{"formula": "tetragonal ZrSrBaO4", "sg": "P-421m", "case": "point defect La_Sr", "xc": "derived from HSE06, and from a hydrogen-like model (on r2SCAN's band mass), and from the study of a defect (r2SCAN, against HSE06's band edges)", "formation energy of the ionised donor at the conduction-band bottom [eV]": 0.51}
{"formula": "tetragonal GaCd2LiTe4", "sg": "I-4", "case": "point defect In_Cd", "xc": "derived from HSE06, and from the study of a defect (r2SCAN, against HSE06's band edges, with one trapped carrier's self-interaction removed)", "formation energy of the ionised donor at the conduction-band bottom [eV]": 1.06}
{"formula": "tetragonal SnIn2ZnN4", "sg": "I-4", "case": "point defect O_N", "xc": "derived from HSE06, and from a hydrogen-like model (on r2SCAN+rVV10's band mass), and from the study of a defect (r2SCAN+rVV10, against HSE06's band edges)", "formation energy of the ionised donor at the conduction-band bottom [eV]": -0.24}